First-principles data

| Compound | Case | Method | Remark | C_Q (e²qQ/h) of ⁷¹Ga [MHz] | Asymmetry parameter of the nuclear quadrupole interaction |
|---|---|---|---|---|---|
| reduced-density amorphous InGaZnO₄ (ρ = 5.53 g cm⁻³) | Ga atom (bonded to 4 O at 1.78 to 1.88 Å), defect-free, quenched sample 3 | r²SCAN | such values missed their lab check; a learned potential made the glass; the sign means little, as η is near 1 | 23.3 | 0.90 |